Calculated properties

| crystal | symmetry | theory | result |
|---|---|---|---|
| NiAuSe2 | P63/mmc | r2SCAN | mean imaginary dielectric constant ε₂ due to interband transitions at wavelengths of 800 to 2500 nm 15 |
| Pr2Ni5B4 | C2/m | r2SCAN | volume 12 A^3/atom |
| Cs₂CeAcS₄ (cesium cerium actinium sulfide) | P2/m, no. 10 | r2SCAN+rVV10 | electron band mass 1.10 m_e |
| Ca₃CrN₄ (calcium chromium nitride) | Pnma, no. 62 | r2SCAN | electron band mass 1.90 m_e |
| LaCo₂Ga₃ intermetallic | Cmcm, no. 63 | r2SCAN | La 5d orbital occupancy per atom 2.2; La 5d-band center vs. EF (occupied states) -2.55 eV; La 4f orbital occupancy per atom 0.2; La 4f-band center vs. EF (occupied states) -1.72 eV; Co 3d orbital occupancy per atom 7.8; Co 3d-band center vs. EF (occupied states) -2.38 eV |
| C8H20Cl4O6Tc | Fdd2 | r2SCAN+rVV10 | effective density of states in the valence band at room temperature 4.7e+20 per cm³; energy separation to the next valence band of the same spin 0.00 eV; magnitude of the VBM offset between spin channels 0.41 eV |
| ZnIn₂Te₂Se₂ | P1, no. 1 | HSE06 | calculated band gap 1.6 eV |
| AgZnSn | C2/m | r2SCAN | ⟨q_Bader⟩(Ag) -0.23 e; ⟨q_Bader⟩(Zn) 0.14 e; ⟨q_Bader⟩(Sn) 0.09 e |
| La₃AuSnSe₇ (lanthanum gold tin selenide) | P6₃, no. 173 | r2SCAN+rVV10 | electron band mass 0.82 m_e |
| La₄CeTh₃N₈ (lanthanum cerium thorium nitride) | R3̄m, no. 166 | r2SCAN | La 5d orbital occupancy per atom 1.5; La 5d-band center vs. EF (occupied states) -2.49 eV; La 4f orbital occupancy per atom 0.2; La 4f-band center vs. EF (occupied states) -2.46 eV; Ce 5d orbital occupancy per atom 1.6; Ce 5d-band center vs. EF (occupied states) -2.84 eV |
| RbPaPuO₆ (rubidium protactinium plutonium oxide) | Imma, no. 74 | r2SCAN | ΔE_hull 106 meV/atom; cohesion energy 6.03 eV/atom; density 6.26 g/cc; E_form (SOC) -3.058 eV/atom |
| Bi4GeS7 | Cm | HSE06 | calculated band gap 1.3 eV |
| WNiB2 | Pnma | r2SCAN | plasma energy 3.32 eV; root mean square (RMS) electron velocity on the Fermi surface 4.21 ×10⁵ m/s; ρ0λ product 19.8 ×10⁻¹⁶ Ω m²; lowest plasma frequency ωp 3.10 eV; ħω_p (max) 3.56 eV; product of bulk resistivity and mean free path (ρ0λ) along the optimal axis 17.4 ×10⁻¹⁶ Ω m² |
| TlNpO₃ (thallium neptunium oxide) | P4/mbm, no. 127 | r2SCAN | calculated band gap 0.6 eV |
| Pd12CuAg3 | P4/mmm | r2SCAN | calculated band gap 0.0 eV |
| La₆Mg₂Ag intermetallic | C2/m, no. 12 | r2SCAN | net spin moment 0.0 Bohr magnetons per atom |